First-principles data

Sn2Ge2Te5Se3 in No. 1 by HSE06 hybrid DFT (remark: doubtful: it includes the strain energy of another functional's geometry) -> energy of mixing from SnGeSe4 and SnGeTe4 in the P-42c structure 10.50 meV/atom